First-principles data

Task: estimate the r2SCAN result for RhAgZn2 in P4/mmm.
Answer: unscreened plasma energy of free electrons 6.60 eV, least unscreened plasma energy over polarisations 6.12 eV, plasmonic quality −ε1/ε2 at 633 nm 0.27, sunlight absorbed by an opaque piece 36 %, daylight through a 10 nm film 29 % and width of hyperbolic range 0.00 eV

Task: estimate the r2SCAN result for Al₂Ca₂BaGe₂ in Immm, No. 71.
Answer: unscreened plasma energy of free electrons 2.47 eV, least unscreened plasma energy over polarisations 0.88 eV, lowest plasmon 0.76 eV, width of clear window above plasmon 0.00 eV, sunlight absorbed by an opaque piece 59 % and daylight through a 10 nm film 29 %

Q: What does r2SCAN give for Au₅Ag₄ in I4/mmm, No. 139?
A: The unscreened plasma energy of free electrons is 8.27 eV, the least unscreened plasma energy over polarisations is 7.93 eV, the plasmonic quality −ε1/ε2 at 633 nm is 6.0, the sunlight absorbed by an opaque piece is 15 %, the daylight through a 10 nm film is 57 % and the width of hyperbolic range is 0.00 eV.

Q: What does r2SCAN give for Sn₁₂Ca₃Sr in P4/mmm, No. 123?
A: The unscreened plasma energy of free electrons is 4.86 eV, the lowest plasmon is 13.16 eV, the plasmonic quality −ε1/ε2 at 633 nm is 1.6, the sunlight absorbed by an opaque piece is 17 %, the daylight through a 10 nm film is 18 % and the width of hyperbolic range is 0.00 eV.

Task: estimate the r2SCAN result for HfZr5 in P6/mmm.
Answer: unscreened plasma energy of free electrons 3.78 eV, lowest plasmon 16.27 eV, sunlight absorbed by an opaque piece 40 %, daylight through a 10 nm film 17 %, width of hyperbolic range 0.00 eV and mean interband ε2 from 800 to 2500 nm 40

Task: estimate the r2SCAN result for AlTaNi₂ in P6₃/mmc, No. 194.
Answer: unscreened plasma energy of free electrons 2.54 eV, least unscreened plasma energy over polarisations 2.18 eV, lowest plasmon 16.73 eV, sunlight absorbed by an opaque piece 49 %, daylight through a 10 nm film 16 % and width of hyperbolic range 0.00 eV

Q: What does r2SCAN give for Ag3Se2 in C2/m?
A: The unscreened plasma energy of free electrons is 2.95 eV, the least unscreened plasma energy over polarisations is 2.75 eV, the lowest plasmon is 14.03 eV, the sunlight absorbed by an opaque piece is 57 %, the daylight through a 10 nm film is 47 % and the width of hyperbolic range is 0.00 eV.

Task: estimate the r2SCAN result for La2NiIr3Al4 in P-4m2.
Answer: unscreened plasma energy of free electrons 3.98 eV, least unscreened plasma energy over polarisations 3.29 eV, lowest plasmon 14.66 eV, sunlight absorbed by an opaque piece 41 %, daylight through a 10 nm film 24 % and width of hyperbolic range 0.00 eV

Q: What does r2SCAN give for HfTiCu4Al2 in P4/mmm?
A: The unscreened plasma energy of free electrons is 5.00 eV, the least unscreened plasma energy over polarisations is 4.92 eV, the lowest plasmon is 15.55 eV, the plasmonic quality −ε1/ε2 at 633 nm is 0.06, the sunlight absorbed by an opaque piece is 48 % and the daylight through a 10 nm film is 36 %.

Task: estimate the r2SCAN result for InPdMgY in F4̄3m, No. 216.
Answer: unscreened plasma energy of free electrons 5.35 eV, lowest plasmon 11.74 eV, plasmonic quality −ε1/ε2 at 633 nm 0.62, sunlight absorbed by an opaque piece 40 %, daylight through a 10 nm film 52 % and mean interband ε2 from 800 to 2500 nm 29

Q: What does r2SCAN give for Sn₂IrMg₂ in C2/m, No. 12?
A: The unscreened plasma energy of free electrons is 4.61 eV, the least unscreened plasma energy over polarisations is 3.46 eV, the lowest plasmon is 14.63 eV, the plasmonic quality −ε1/ε2 at 633 nm is 0.11, the sunlight absorbed by an opaque piece is 40 % and the daylight through a 10 nm film is 34 %.

Q: What does r2SCAN give for InNb₅Ta₄ in P4/mmm, No. 123?
A: The unscreened plasma energy of free electrons is 5.25 eV, the least unscreened plasma energy over polarisations is 2.40 eV, the lowest plasmon is 20.32 eV, the plasmonic quality −ε1/ε2 at 633 nm is 0.33, the sunlight absorbed by an opaque piece is 35 % and the daylight through a 10 nm film is 26 %.